Simulation summary

Formula, System, Functional, Remark, Result
"substrate-free ultrathin HfO2 film (polar orthorhombic Pmn21 parent phase, (011) orientation, 5 cation layers)", "indexed on a 3.4 × 5.1 × 3.8 Å cell, with 2 H2O taken up on each face per 43 Å² cell, faces named by its polarization as cut", r2SCAN+rVV10, "not checked against measurements; the film left that phase as it relaxed, and what it became depends on the search", mean bond distance from O to its 3 nearest-neighbor cations at the surface the polarization points away from 2.12 angstrom; mean Bader charge qB of oxygen with 3 cation neighbours at the negatively polarised face -1.32 e; mean bond distance from O to its 4 nearest-neighbor cations at the surface the polarization points away from 2.17 angstrom; mean Bader charge qB of oxygen with 4 cation neighbours at the negatively polarised face -1.35 e; mean metal–OH distance for OH bonded to 1 metal atom at the negative polar face 2.08 angstrom; ⟨q_Bader⟩ for OH coordinated by 1 cation on the negative polar face -0.69 e
a free-standing (011) film of 12 cation layers cut from polar orthorhombic (Pca21) Hf0.5Zr0.5O2, "polar axis c, Hf and Zr in alternate planes, with 3 H2O taken up on each face and 1 × (H⁺ taken off on the positive face and H⁺ added on the negative face) per 37 Å² cell", r2SCAN+rVV10, not checked against measurements, mean cation–O bond length for 3-coordinate O on the positively polarized surface 2.11 angstrom; mean net Bader charge of O coordinated to 3 metal atoms at the positive polar face -1.31 e; average bond length of OH coordinated to 1 cation on the positively polarized surface 2.07 angstrom; mean q_Bader of OH bound to 1 cation (P+ surface) -0.69 e; average cation–OH bond length for 2-fold coordinated OH on the positive polar surface 2.18 angstrom; mean Bader charge of μ_2-OH on the face at the positive end of the polarization -0.70 e